Computed values

Q: What does r2SCAN give for the (10-10) surface of Sc3N (P6322)?
A: The surface energy σ is 1.40 J m⁻².

Task: estimate the r2SCAN result for the gallium zirconium molybdenum nitride GaZr₂MoN₅ (P1).
Answer: volumetric mass density 6.28 g/cm3